Computed values

We ran PBE on SnGeSi2O8 in No. 1 (under biaxial strain of +3% in the (001) plane, other dimensions fixed) and found that its total energy per atom referenced to zero strain is 8.662 meV atom⁻¹ and its mean in-plane normal stress in the tension-positive convention is 3.153 GPa.

When LiCo3O6 in No. 12 (under biaxial strain of +2% in the (001) plane, other dimensions fixed) is calculated with vdW-DF-C09, the highest spin magnetic moment among all atomic sites is 0.540 Bohr magnetons, the total energy per atom referenced to zero strain is 9.850 meV atom⁻¹ and the mean in-plane normal stress in the tension-positive convention is 7.883 GPa.

When PbSnSeTe in No. 123 ((001) in-plane biaxial strain of -3%) is calculated with PBE, the lattice constant a is 4.347 Å, the c is 6.328 Å, the theoretical density is 7.393 g/cc, the average nearest-neighbor distance ⟨d_NN⟩ is 3.074 Å, the shortest Te–X distance (X in the first shell) is 3.074 Å and the largest Te–ligand distance in the first coordination shell is 3.164 Å.

When ilmenite-type MnTiO3 is calculated with PBE+U, the highest spin magnetic moment among all atomic sites is 4.580 Bohr magnetons. In the lab, it shows an ordered moment of 4.55 μB (I, for Mn, neutron diffraction).

We ran PBE on Ti3Nb3C4 in No. 164 (P = 5 GPa) and found that its N(E) within ~0.2 eV of E_F is 0.443 states/eV per atom.

We ran WC on AgCuAl4 in No. 123 and found that its N(E) within ~0.2 eV of E_F is 0.307 states/eV per atom.

We ran LDA on HfTaCN in No. 156 (remark: doubtful: it includes the strain energy of another functional's geometry) and found that its ΔH_f is -1.30 eV atom⁻¹.

When Na3NbO8 in No. 121 is calculated with r2SCAN, the effective mass of electrons is 2.43 m_e.

We ran PBE on ordered Hf0.75Ti0.25S2 in No. 115 and found that its lattice constant a is 4.340 Å, its c is 12.70 Å, its theoretical density is 5.830 g/cc and its average nearest-neighbor distance ⟨d_NN⟩ is 2.503 Å.

When ordered AlP0.5As0.5 in No. 160 (P = 6 GPa) is calculated with PET-OMAD-S (machine-learned potential), the V/N is 20.2 Å^3/atom.

When KScHf2O6 in No. 25 is calculated with PBEsol, the computed band-gap energy is 3.02 eV.

When cubic HfO2 in Fm-3m is calculated with PBE+D3(BJ), the computed band-gap energy is 3.78 eV. In experiments on HfO2 (phase not stated), the band gap is 5.8 eV (approximate).